Computed values

## Pt_5 on hydroxylated monoclinic HfO<sub>2</sub>(-111) (2.3 terminal, 2.3 bridging OH per nm²), unreacted with the surface
rev-vdW-DF2 results
remark: the same calculation in r2SCAN+rVV10 missed its lab check; the flat form isn't level
energy change on going from the flat-lying to the heaped or upright form: 0.00 eV

## aqueous oxidation of the Si-Si bond of SiH(OSiH3)2-SiH3 (a cluster model of silicon's native oxide) by ClO⁻, 3 further explicit waters, etchant at 1 mol/L, multistep oxidation
ωB97M-V/C-PCM//B3LYP-D4 results
remark: this method missed its lab check
Gibbs free energy of association of the separated reactants into the reactant complex at 25 °C: 31.0 kJ/mol
free energy of the Si–O bond-forming transition state TS1 relative to the isolated reactants at 25 °C: 33.0 kJ/mol
relative Gibbs energy of the intermediate adduct (25 °C, separated reactants taken as zero): 14.8 kJ/mol
Gibbs energy of the second transition state relative to the separated reactants (Si-O forms, Si-Si breaks and O-Cl breaks, 25 °C): 29.9 kJ/mol
G(product complex) − G(separated reactants) at 25 °C: -505.5 kJ/mol

## Ge (Fd-3m), ordered alloy with Si on 1 of 16 Ge sites, neutral Ge15Si cell of symmetry R3m, in tension along [111], other stresses relaxed
DFT (PBEsol) results
true stress at 15% elongation: 13.6 GPa
true stress at 16.2% elongation: 13.8 GPa
true stress at 17.5% elongation: 14.0 GPa
true stress at 20% elongation: 13.8 GPa
true stress at 22.5% elongation: 13.5 GPa

## sapphire (Al<sub>2</sub>O<sub>3</sub>), defect pair of carbon substituting for oxygen and zinc substituting for aluminum (CO–ZnAl), charge -1, spin 1, about C1 symmetry, nucleus: O with 4 Al at 1.84 to 1.97 Å, 2.71 Å from the atom with the most spin
DD-PBE0 on HSE06 geometries results
¹⁷O hyperfine coupling (A<sub>xx</sub> + A<sub>yy</sub> + A<sub>zz</sub>)/3: -13.8 MHz
axial component of the ¹⁷O hyperfine tensor, (A∥ − A<sub>iso</sub>)/2: -3.14 MHz
oxygen-17 quadrupole coupling constant (QCC): 2.16 MHz
Voronoi atomic spin population ρ: 0.040 electrons

## 4H-SiC, defect pair of arsenic substituting for silicon and titanium substituting for silicon (AsSi–TiSi), 4H polytype, charge 0, spin 1/2, on the hexagonal site of Si and the quasi-cubic site of Si, about Cs symmetry, nucleus: Si with 4 C at 1.83 to 1.90 Å, 3.11 Å from the atom with the most spin, mean of 2 alike
r2SCAN on HSE06 geometries results
Voronoi atomic spin population ρ: 0.008 electrons

## Ta (P4<sub>2</sub>/mnm), He trapped at a vacancy, the lowest of the inequivalent Ta sites
PBEsol on rescaled r2SCAN geometries results
remark: not checked against measurements
log10 of the vacancy-to-host-atom ratio at which half of the helium is trapped at 100 °C: -19.6
log10 of the vacancy-to-host-atom ratio at which half of the helium is trapped at 400 °C: -11.0
log10 of the vacancy-to-host-atom ratio at which half of the helium is trapped at 800 °C: -7.1

## I-doped 2H-MoTe<sub>2</sub> (P63/mmc) with 2.08% of Te sites substituted (5.4×10²⁰ cm⁻³), bulk layered crystal, periodic array of neutral dopants, at the undoped r2SCAN+rVV10 lattice, no spin-orbit coupling
r2SCAN on r2SCAN+rVV10 geometries results
remark: not checked against measurements; the sampled k-points may miss some valleys
Fermi level position above the CBM (pristine host, same electron density, compensating jellium): 0.127 eV

## amorphous indium gallium zinc oxide with an atomic ratio of In:Ga:Zn = 1:4:1, In atom (bonded to 5 O; 3.89 Å from the defect) at an O vacancy holding one H (charge +1; as H on metal; the missing O was bonded to 1 In and 2 Ga; nearest metals Ga at 2.0 Å, In at 2.1 Å, Ga at 2.2 Å, Ga at 3.1 Å and In at 3.6 Å)
LAK on r2SCAN geometries results
remark: such values missed their lab check, which had only other elements; a learned potential made the glass
¹¹⁵In C_Q: -189 MHz

## gaseous ZrH2Cl, name: chlorodihydridozirconium
binary-encounter-Bethe (BEB) theory on G0W0 levels//ωB97X-D3(BJ) results
remark: not checked against measurements; a structure keeps a stray imaginary mode
k<sub>iz</sub> (Maxwellian, T<sub>e</sub> = 2 eV): 4.8e-16 m³/s
k<sub>iz</sub> (Maxwellian, T<sub>e</sub> = 3 eV): 3.3e-15 m³/s
k<sub>iz</sub> (Maxwellian, T<sub>e</sub> = 5 eV): 1.9e-14 m³/s
k<sub>iz</sub> (Maxwellian, T<sub>e</sub> = 10 eV): 8.3e-14 m³/s

## amorphous SiO2 with one OH group to six Si (modelled as Si36O75H6), one CO2 molecule, at one cell's bottleneck, in a ring of 11 Si and 11 O atoms, centred 1.91 Å from the nearest atom of the undisturbed glass, closest contact O to H 2.18 Å
r2SCAN on r2SCAN+rVV10 geometries results
remark: not checked against measurements; the glass is a bond-switching model
percolation barrier for permeation through the glass, measured from the free gas: 1.26 eV
percolation barrier for diffusion through the glass, measured from the deepest site: 1.32 eV

## amorphous InGaZnO4 of low density (5.24 g/cm³), Zn atom (with a share of the trapped electrons; neighbours O at 1.94, 1.97 and 2.12 Å; nearest metal Ga at 2.47 Å; 1.73 Å from the defect) at an O vacancy holding one H (charge -1; as H on metal; the missing O was bonded to 1 In, 1 Ga and 1 Zn; nearest metals Ga at 1.5 Å, Zn at 1.7 Å, In at 2.3 Å, Zn at 3.0 Å and Zn at 3.3 Å)
HSE06 ΔSCF on r2SCAN geometries results
remark: not checked against measurements; a learned potential made the glass; it may ionize in a larger cell; metals trap two of the electrons, and in HSE06 such forms are almost never as stable as charge +1; without the cell's charged background, about 0.2 eV higher per unit of positive charge
Zn 2p XPS binding energy shift vs. the mean over Zn atoms in the defect-free film: -0.63 eV

## Al2O3 on 4H-SiC(0001), Al atom (bonded to 2 O at 1.77 to 1.79 Å, 1 C at 1.97 Å and 1 Al at 2.59 Å; 2.0 Å from the defect's centre; 1.1 Å into the amorphous Al2O3 from the interface at the C face (000-1) of 4H-SiC) at an O vacancy (charge -1; spin moment 1 μB; 1.8 Å into the amorphous Al2O3 from the interface at the C face (000-1) of 4H-SiC) in a stack
HSE06 ΔSCF results
remark: atoms' shifts narrowly missed their lab check; one small model of the interface; the mean of any spin-split line; the frozen core made Al's shifts 12% off in test molecules
Al 2p chemical shift from the average binding energy in the bulk-like region of the amorphous Al<sub>2</sub>O<sub>3</sub> in the absence of the defect: -2.05 eV